Computed values

## Y2NbCo2 in Immm, orthorhombic
DFT-r2SCAN results
G-modulus: 32 GPa
modulus of elasticity in tension: 85 GPa

## SmCoAsO in P4/nmm, tetragonal
DFT-r2SCAN results
formation enthalpy: -1.95 eV atom⁻¹

## Ca2MgO3 in P-3m1, trigonal
DFT-r2SCAN results
density: 3.46 g/cm3
E_hull (compound itself excluded from the hull): 83 meV atom⁻¹
energy of cohesion: 5.46 eV atom⁻¹

## MgB2O4 in C2/c, monoclinic
DFT-r2SCAN results
incompressibility: 166 GPa

## MgCd4O5 in R-3m
DFT-HSE06 results
computed smallest direct gap: 1.49 eV
bandgap calculated with spin–orbit coupling (SOC): 1.48 eV

## Pb5Bi2Te8(0001) slab in P-3m1, trigonal
DD-RSH-CAM, as a correction to r2SCAN results
depth of the DD-RSH-CAM conduction band minimum below the vacuum level: 4.32 eV
ionisation energy of the most stable surface (DD-RSH-CAM): 5.18 eV

## InGaBr3 in P2_1/c, monoclinic
HSE06 with spin-orbit coupling where it matters, at 300 K results
hole density-of-states effective mass (HSE06): 3.01 m_0

## HfAs2 in P4/nmm, tetragonal
DFT-r2SCAN results
density: 9.63 g/cm3
E_hull (compound itself excluded from the hull): 21 meV atom⁻¹
energy of cohesion: 4.85 eV atom⁻¹
DOS(EF): 0.34 per eV per atom